DFT results

r²SCAN+rVV10 run on Ca2AsP in P-6m2 finished: formation energy from the elements = -1.26 eV per atom
r2SCAN run on Mn3CoRh2As3 in Amm2 finished: shear modulus = 54.0 GPa, Young's modulus E = 141 GPa, Poisson's ratio (μ) = 0.31, crystallographic density D_x = 8.35 g/cm3, bulk modulus B = 123 GPa, universal elastic anisotropy (A_U) = 0.11
r2SCAN run on L11 PtAg in R-3m finished: formation energy from the elements = -0.08 eV per atom
r²SCAN+rVV10 shifted to the HSE06 gap run on C6H4CuN2O10 in C2/c finished: index of refraction along b at a wavelength of 589 nm = 1.67, index of refraction at 589 nm for light polarized 17° from the c-axis = 1.86, 589 nm refractive index along an indicatrix axis inclined at 46° to a = 2.25
r2SCAN run on Nb2Zn in P4_2/mnm finished: cell volume per atom = 16.5 Å3/atom
r²SCAN+U run on SrFeF4 in C2/c finished: shear modulus = 29.3 GPa, Young's modulus E = 77.7 GPa, Poisson's ratio (μ) = 0.33, crystallographic density D_x = 4.22 g/cm3, bulk modulus B = 74.1 GPa, universal elastic anisotropy (A_U) = 0.10
r2SCAN run on MgRh3Ir2 in C2/m finished: minimum Rh–Rh interatomic distance = 2.67 angstrom, first-neighbor distance r(Rh–Ir) = 2.68 angstrom, first-neighbor distance r(Mg–Rh) = 2.71 angstrom
r²SCAN+rVV10 run on Ba2InCrTe5 in Cmc2_1 finished: shear modulus = 16.7 GPa, Young's modulus E = 42.8 GPa, Poisson's ratio (μ) = 0.28, crystallographic density D_x = 5.80 g/cm3, bulk modulus B = 31.5 GPa, universal elastic anisotropy (A_U) = 0.65
r2SCAN run on SrNiRhP2 in I-4m2 finished: average Bader volume of Sr = 18.4 Å^3, average Bader volume of Ni = 12.3 Å^3, average Bader volume of Rh = 17.3 Å^3, average Bader volume of P = 20.5 Å^3
r2SCAN run on La2CuAs3O in Pnma finished: electron occupation of the 5d subshell per lanthanum atom = 1.7, E_F-referenced center of mass of the occupied La 5d partial DOS = -3.33 eV, electron occupation of the 4f subshell per lanthanum atom = 0.2, E_F-referenced center of mass of the occupied La 4f partial DOS = -2.70 eV, electron occupation of the 3d subshell per copper atom = 9.7, E_F-referenced center of mass of the occupied Cu 3d partial DOS = -2.89 eV
r2SCAN run on YTiSn in P4/nmm finished: shear modulus = 44.5 GPa, Young's modulus E = 113 GPa, Poisson's ratio (μ) = 0.27, crystallographic density D_x = 5.85 g/cm3, bulk modulus B = 80.7 GPa, universal elastic anisotropy (A_U) = 1.4
r²SCAN+rVV10 run on TlAuI3 in C2/m finished: barycentre of the filled part of the I 5p band referenced to the valence band edge E_v = -1.81 eV
r2SCAN run on Li2In in Cmcm finished: compression modulus = 30 GPa
HSE06 run on NaMnVS3 in P-1 finished: calculated energy band gap = 1.10 eV
r²SCAN+rVV10 run on HoTeI in Pmmn finished: average Bader volume of Ho = 17.0 Å^3, average Bader volume of Te = 45.0 Å^3, average Bader volume of I = 49.5 Å^3
HSE06 run on Pa2SeCl8 in C2/m finished: calculated lowest direct bandgap = 2.71 eV, calculated electronic band gap E_g with SOC included = 2.39 eV, calculated E_g^dir (with SOC) = 2.43 eV